{"formula": "orthorhombic ordered Ge0.5Si0.5ZrO4", "sg": "Imm2, #44", "xc": "rigid-ion Morse (force field)", "relative energy vs. the Cmm2 ordering with 60% heteroatomic pairs [meV atom⁻¹]": 5.369}